Within LDA, Mg2ZnS2Te (space group Cmc21) is found to have a V/N of 24.1 A^3/atom.
Within r2SCAN, BeCd4SeTe4 (space group Imm2) is found to have a hole conductivity effective mass (directional harmonic mean) of 0.244 m_e.
Within rVV10, ZrHf2SSe5 (space group P3m1) (P = 1.5 GPa) is found to have a lowest optical phonon frequency at Γ (imaginary shown as negative) of 22.43 cm-1.
NaAl2S3I (space group Cm) ((001) biaxial strain, ε = -2.25%) was studied in PBEsol, where its elastic strain energy equals 5.553 meV atom⁻¹ and its mean in-plane normal stress in the tension-positive convention equals -1.566 GPa.
MgPd3Ag2 (space group P-3m1) was studied in PBEsol, where its c33 equals 271.6 GPa, its c44 equals 36.31 GPa, its ν_VRH equals 0.370, its polycrystalline P-wave velocity equals 4.395 km s⁻¹, its shear sound speed (polycrystalline) equals 1.997 km s⁻¹ and its elastic Debye temperature θ_D equals 268.7 K.
RhCu2Al4 (space group I4/mmm) was studied in PBEsol+DMFT, where its maximum dynamically screened moment of a d shell in the paramagnetic state equals 0.000 Bohr magnetons, its max. instantaneous d moment equals 1.060 Bohr magnetons and its quasiparticle mass enhancement 1/Z equals 1.017.
Within PBEsol, ordered In0.75Ga0.25Sb (space group I-42m) (remark: without LO-TO splitting) is found to have a highest-frequency Γ mode without LO–TO splitting of 202 cm-1.
LaScZn2 (space group Fm-3m) was studied in PBEsol, where its Fermi velocity averaged over the Fermi surface equals 2.622 10⁵ m/s, its shear modulus (VRH average) equals 26.70 GPa, its Young's modulus (Voigt–Reuss–Hill average) equals 70.28 GPa, its c11 equals 86.85 GPa, its c12 equals 52.20 GPa and its c44 equals 35.67 GPa.
Within PBEsol, BeZn3S2Se2 (space group R3m) is found to have a formation energy from the elements of -0.77 eV per atom.
Within PBEsol+DMFT, V2S (space group P4/nmm) is found to have a maximum dynamically screened moment of a d shell in the paramagnetic state of 0.209 Bohr magnetons, a max. instantaneous d moment of 1.862 Bohr magnetons and a quasiparticle mass enhancement 1/Z of 1.286.
When unstrained Ag2ZnSiS4 (monoclinic, Pc) is measured, the band gap is 3.28 eV (direct). wurtzite-stannite Ag2ZnSiS4 ((001) biaxial strain, ε = -1%) was studied in r²SCAN+D4, where its calculated electronic band gap equals 1.87 eV.
Within PBEsol, ordered Mg0.8Hg0.2O (space group I4/m) is found to have a c33 of 249.2 GPa, a c44 of 99.67 GPa, a ν_VRH of 0.271, a polycrystalline P-wave velocity of 6.593 km s⁻¹, a shear sound speed (polycrystalline) of 3.695 km s⁻¹ and an elastic Debye temperature θ_D of 558.9 K.
SrMgPdGe2 (space group I-4m2) was studied in PBEsol, where its intrinsic resistivity at 300 K equals 16.4 micro-ohm cm.
Within PET-OMat-S (machine-learned potential), KTlTeSe4 (space group Cm) is found to have a formation energy from the elements of -0.43 eV per atom.
Within PBEsol0, LiZn2ScSe4 (space group I-42m) (at 1 GPa) is found to have a V/N of 23.3 A^3/atom.
Ti3N (space group R-3c) was studied in r²SCAN+SOC, where its calculated electronic band gap equals 0.00 eV.